DFT results

Task: estimate the HSE06-D3(BJ)//r2SCAN+rVV10 with a ωB97M-V cluster correction result for the etch step (*Si)2(*SiI)SiI + Br(g) → (*Si)2SiIBr + *SiI• (Br• breaking the Si-Si dimer bond) on dimer-reconstructed Si(100)-(2×1) surface with each dimer atom capped by one I (simulation cell with a 1.18 nm² cross-section parallel to the surface) (remark: r2SCAN+rVV10 missed its lab check on barriers; includes the strain of a crowded layer; semilocal DFT tends to lower or remove radicals' barriers).
Answer: ΔE‡ relative to the adsorbed state 0.87 eV and max_(i<j) (E_j − E_i) along the reaction path 1.11 eV

Task: estimate the RPBE on r2SCAN geometries result for a zinc substitutional (Zn_Ti) in titanium (Ti) (P6_3/mmc) (remark: not checked against measurements).
Answer: solution energy of Zn relative to bulk Zn -0.25 eV

Task: estimate the rev-vdW-DF2//r2SCAN+rVV10 result for the etch step HF(g) → F (on 1 Zr) + H (on 1 O) (HF splitting its H-F bond, starting over Zr and O) on hydroxylated monoclinic ZrO2(001) with 7.5 bridging OH per nm² (computational cell spanning 1.07 nm² in the surface plane) (remark: not checked against measurements).
Answer: adsorption energy of the pre-reaction complex (negative if exothermic) -0.63 eV and E(product) − E(separated reactants) -1.37 eV

Task: estimate the DFT (r2SCAN) result for an O atom (bonded to 2 In, 1 Ga and 1 Zn; 3.46 Å from the defect) at an O vacancy holding one H (charge -1; as H on metal; the missing O was bonded to 1 In, 1 Ga and 1 Zn; nearest metals Ga at 1.5 Å, Zn at 1.7 Å, In at 2.3 Å, Zn at 3.0 Å and Zn at 3.3 Å) in low-density a-InGaZnO4 (ρ = 5.24 g/cm³) (remark: not checked against measurements; a learned potential made the glass; it may ionize in a larger cell; metals trap two of the electrons, and in HSE06 such forms are almost never as stable as charge +1; without the cell's charged background, about 0.2 eV higher per unit of positive charge; with the core hole its sign may differ).
Answer: O 1s XPS binding energy shift (initial-state approximation) referenced to the mean of all O sites in the defect-free film -0.02 eV and initial-state O 1s core-level binding energy shift relative to the same atom in the defect-free structure -0.07 eV

Q: What does hybrid DFT (HSE06) give for a tungsten interstitial (W_i) in ordered In0.25Al0.75P (P-43m) (alloy with an ordered atomic arrangement) (remark: a lower state may be missing; a charge may not be stable; this method missed its lab check)?
A: The highest stable charge q is 3 e.

Task: estimate the PBEsol on HSE06 geometries result for a magnesium dopant on a silicon site (Mg_Si) in 3C-carborundum (3C polytype, charge -1, spin 1/2, about C3v symmetry, nucleus: C with 4 Si at 1.88 to 1.89 Å, 2.89 Å from the atom with the most spin, mean of 3 alike).
Answer: ¹³C Fermi contact term a 9.73 MHz, dipolar part of the ¹³C hyperfine interaction, (A∥ − A_iso)/2 5.59 MHz and local spin population from Voronoi analysis 0.052 electrons

Q: What does r2SCAN+rVV10 with HSE06 band edges give for Ca on As's site in monoclinic As2Se3 (P21/c) (on the 4e site with 3 Se neighbours at a mean 2.42 Å) (remark: a charge may not be stable; this method missed its lab check)?
A: The trap level E_t − E_v (3+/+) is 0.05 eV, the trap depth E_c − E_t (3+/+) is 1.94 eV, the trap level E_t − E_v (+/-) is 0.76 eV and the trap depth E_c − E_t (+/-) is 1.24 eV.

Task: estimate the RPBE//r2SCAN+rVV10 result for the reaction Mg* + F* + CH3SH(g) → Mg(SCH3)* + HF(g) at a top Mg atom (originally bonded to 5 F) on MgF2(110) (1.58 nm² cell) (remark: not checked against measurements).
Answer: ΔE_rxn for the ligand-uptake step 1.56 eV

Q: What does DD-PBE0 on r2SCAN geometries give for an extra Zn atom in amorphous SiOCN with 11% H (charge +2, Fermi level at mid-gap, mean over cells' lowest sites) (remark: not checked against measurements; the glass is a bond-switching model)?
A: The E_sol vs. isolated Zn atom is 1.28 eV.

Task: estimate the r2SCAN on HSE06 geometries result for the gallium-hydrogen pair (Ga_Mg–H_i) in B1 magnesium monoxide (charge -1, spin 1/2, about C3v symmetry, nucleus: H with 1 Ga at 1.61 Å and 3 Mg at 1.84 Å, part of the defect, 1.61 Å from the atom with the most spin) (remark: this charge is never the stable one).
Answer: isotropic ¹H HFCC a_iso 209 MHz, ¹H anisotropic hyperfine constant b (A∥ = a + 2b) 1.44 MHz and local spin population from Voronoi analysis 0.099 electrons

Q: What does harmonic transition-state theory on RPBE//rev-vdW-DF2 give for the reaction MoO2(acac)2* + O* → MoO2(acac)* + CH3C(O)2CHC(CH3)O* on Mo(321) precovered with 7.8 O per nm² (1.67 nm² cell, acac: acetylacetonate) (remark: the layer rearranges into a higher form than its reference, and a lower one may exist; only an estimate, as no saddle converged; may be too fast, as any rise to the separated fragments isn't counted)?
A: The log10 of the forward rate coefficient in s⁻¹ per surface site at 200 °C, for unit coverages of the reactants is -24.9, the log10 of the forward rate coefficient in s⁻¹ per surface site at 300 °C, for unit coverages of the reactants is -18.8 and the log10 of the forward rate coefficient in s⁻¹ per surface site at 400 °C, for unit coverages of the reactants is -14.4.

Q: What does r2SCAN on r2SCAN+rVV10 geometries give for the adsorbed product of the step O-AlMe(OiPr)* + H2O → O-Al(OH)(OiPr)* + CH4 (earlier: AlMe2(OiPr) monomer binds at O-H and loses Me as CH4) on amorphous Ta2O5 bearing 4.7 OH groups per square nanometer (adsorbed at a surface density of 0.79 × 10¹⁴ per cm²) (remark: one small patch, and a learned potential made the glass; the surface is metastable, as it has a lower form; the product may have lower forms)?
A: The adsorbate-induced vacuum level shift relative to the adsorbate-free surface is 0.59 eV.